Computed values

When the aqueous oxidation of the Si-Si bond of SiH3-SiH3 (a cluster model of silicon) by H2O2 with HCl (3 extra waters included explicitly, relative to the preassociated etchant at 1 M, single-step oxidation path) is calculated with ωB97M-V/SMD//B3LYP-D4 (remark: this method missed its lab check), the ΔG‡ at 25 °C (maximum rise in G from the reactants or any prior minimum) is 141.4 kJ mol⁻¹ and the log10 of the pseudo-first-order Eyring rate constant per bond in s⁻¹ at 25 °C and 1 mol/L preassociated etchant is -12.0.
When Si–Ge hydrolysis (cluster: SiH(OH)2-GeH3, model for: SiGe, reagent and solvent: water) (extra explicit H2O: 3, medium: pure water, mechanism: direct with no adduct, not the lowest path found) is calculated with r2SCAN-D4/SMD//B3LYP-D4 (remark: this method missed its lab check; ωB97M-V's barriers for Ge and SiGe are far above those from measured etch rates), the ΔG‡ at 25 °C (maximum rise in G from the reactants or any prior minimum) is 67.1 kJ mol⁻¹.
When the aqueous cleavage of the Si-C bond of Si(OH)3-CH2Cl (a cluster model of a low-k film, as made or after a plasma) by HF2⁻ (associative attack at 1 molar etchant, with 3 more water molecules included explicitly) is calculated with ωB97M-V/C-PCM//B3LYP-D4 (remark: this method missed its lab check), the ΔG‡ at 25 °C (maximum rise in G from the reactants or any prior minimum) is 123.3 kJ mol⁻¹ and the log10 k (Eyring, per bond, k in s⁻¹, 25 °C, 1 M etchant) is -8.8.
We ran ωB97M-V/SMD//B3LYP-D4 on the H3PO4-aided reaction of SiH(OH)2-NHSiH3 (SiN cluster model) with liquid water to break the Si-N bond (associative attack at 1 molar etchant, with 3 more water molecules included explicitly) (remark: this method missed its lab check; ωB97M-V's Si-N barriers are far below those from measured etch rates) and found that its ΔG‡ at 25 °C (maximum rise in G from the reactants or any prior minimum) is 46.2 kJ mol⁻¹, its log10 k (Eyring, per bond, k in s⁻¹, 25 °C, 1 M etchant) is 4.7 and its log_10 of the per-bond second-order Eyring rate constant (M⁻¹ s⁻¹) at 25 °C in the dilute limit is 4.7.
We ran ωB97M-V/C-PCM//B3LYP-D4 on Si–N bond cleavage in Si(NHSiH3)(OSiH3)(OH)-NHSiH3 (silicon oxynitride cluster model) by H2O in aqueous solution (microsolvated by 3 additional waters, in pure water, associative channel) (remark: this method missed its lab check; ωB97M-V's Si-N barriers are far below those from measured etch rates) and found that its ΔG‡ at 25 °C (maximum rise in G from the reactants or any prior minimum) is 94.4 kJ mol⁻¹ and its lg(k/s⁻¹) per bond from Eyring theory in pure H2O at 25 °C is -3.7.
We ran LC-ωPBE-D3(BJ)/SMD//B3LYP-D4 on Si-O bond breaking by H2SO4(aq) in SiO2 modeled as a SiF3-OSi(OH)3 cluster (reactants plus 3 explicit H2O, preformed etchant complex conc. 1 M, associative mechanism) (remark: this method missed its lab check) and found that its ΔG‡ at 25 °C (maximum rise in G from the reactants or any prior minimum) is 60.6 kJ mol⁻¹ and its log10 of the pseudo-first-order Eyring rate constant per bond in s⁻¹ at 25 °C and 1 mol/L preassociated etchant is 2.2.
When the SiH(OH)2-NHSiH3 + H2O reaction in aqueous solution (Si–N cleavage, silicon nitride cluster model) (neat H₂O, direct path not via an adduct, 3 added explicit H₂O) is calculated with PBE0-D3(BJ)/SMD//B3LYP-D4 (remark: this method missed its lab check; ωB97M-V's Si-N barriers are far below those from measured etch rates), the ΔG‡ at 25 °C (maximum rise in G from the reactants or any prior minimum) is 79.3 kJ mol⁻¹ and the lg(k/s⁻¹) per bond from Eyring theory in pure H2O at 25 °C is -1.1.
We ran ωB97M-V/SMD//B3LYP-D4 on the aqueous cleavage of the Si-Si bond of Si(SiH3)2(OH)-SiH3 (a cluster model of silicon) by water (2 further explicit waters, in pure water, direct path with no adduct) (remark: this method missed its lab check) and found that its ΔG‡ at 25 °C (maximum rise in G from the reactants or any prior minimum) is 119.4 kJ mol⁻¹ and its lg(k/s⁻¹) per bond from Eyring theory in pure H2O at 25 °C is -8.1.
When B–O hydrolysis (cluster: B(OH)2-OB(OH)2, model for: B2O3, reagent and solvent: water) (microsolvated by 3 additional waters, in pure water, associative channel) is calculated with DLPNO-CCSD(T)/CBS//B3LYP-D4 plus ωB97M-V/SMD solvation (remark: this method missed its lab check), the ΔG‡ at 25 °C (maximum rise in G from the reactants or any prior minimum) is 54.6 kJ mol⁻¹ and the lg(k/s⁻¹) per bond from Eyring theory in pure H2O at 25 °C is 3.2.
We ran PBE0-D3(BJ)/SMD//B3LYP-D4 on the aqueous cleavage of the Si-O bond of Si(OPO(OH)2)(OSiH3)2-OSiH3 (a cluster model of SiO2) by HF with H3O⁺ (reactants plus 3 explicit H2O, preformed etchant complex conc. 1 M, associative mechanism) (remark: this method missed its lab check) and found that its ΔG‡ at 25 °C (maximum rise in G from the reactants or any prior minimum) is 47.3 kJ mol⁻¹ and its log10 of the pseudo-first-order Eyring rate constant per bond in s⁻¹ at 25 °C and 1 mol/L preassociated etchant is 4.5.
When Si–O scission in Si(OH)3-OH by HF2⁻(aq) (associative attack at 1 molar etchant, with 3 more water molecules included explicitly) is calculated with r2SCAN-D4/SMD//B3LYP-D4 (remark: this method missed its lab check), the ΔG‡ at 25 °C (maximum rise in G from the reactants or any prior minimum) is 46.0 kJ mol⁻¹ and the log10 k (Eyring, per bond, k in s⁻¹, 25 °C, 1 M etchant) is 4.7.
We ran ωB97M-V/C-PCM//B3LYP-D4 on the aqueous cleavage of the Si-Br bond of SiH3-Br by water (helped by HF) (3 further explicit waters, etchant at 1 mol/L, an alternative to the lowest path found, associative path) (remark: this method missed its lab check) and found that its ΔG‡ at 25 °C (maximum rise in G from the reactants or any prior minimum) is 43.5 kJ mol⁻¹.
We ran ωB97M-V/C-PCM//B3LYP-D4 on the aqueous cleavage of the Si-C bond of Si(OH)3-CH2OH (a cluster model of a low-k film, as made or after a plasma) by HF (associative attack at 1 molar etchant, with 3 more water molecules included explicitly) (remark: this method missed its lab check) and found that its ΔG‡ at 25 °C (maximum rise in G from the reactants or any prior minimum) is 156.2 kJ mol⁻¹ and its log10 k (Eyring, per bond, k in s⁻¹, 25 °C, 1 M etchant) is -14.6.
When Si–N bond scission by aqueous HF/H3PO4 in the SiN_x model cluster SiF3-NHSiH3 (reactants plus 3 explicit H2O, preformed etchant complex conc. 1 M, associative mechanism) is calculated with ωB97M-V/C-PCM//B3LYP-D4 (remark: this method missed its lab check; rough, as its top isn't a saddle; ωB97M-V's Si-N barriers are far below those from measured etch rates), the largest free energy barrier at 25 °C measured from the reactants or any preceding on- or off-pathway minimum is 56.7 kJ mol⁻¹ and the log10 of the pseudo-first-order Eyring rate constant per bond in s⁻¹ at 25 °C and 1 mol/L preassociated etchant is 2.9.
We ran LC-ωPBE-D3(BJ)/SMD//B3LYP-D4 on the aqueous cleavage of the Si-N bond of Si(NH2)F2-NHSiH3 (a cluster model of silicon nitride) by OH⁻ (3 further explicit waters, etchant at 1 mol/L, an alternative to the lowest path found, associative path) (remark: this method missed its lab check; ωB97M-V's Si-N barriers are far below those from measured etch rates) and found that its ΔG‡ at 25 °C (maximum rise in G from the reactants or any prior minimum) is 57.1 kJ mol⁻¹.
We ran LC-ωPBE-D3(BJ)/SMD//B3LYP-D4 on HF/AcOH-induced Si–O scission in Si(OH)3-OSi(OH)3 (a cluster mimicking SiO2) in aqueous medium (3 further explicit waters, etchant at 1 mol/L, its parts already together, a second alternative to the lowest path found, associative path) (remark: this method missed its lab check) and found that its ΔG‡ at 25 °C (maximum rise in G from the reactants or any prior minimum) is 60.8 kJ mol⁻¹.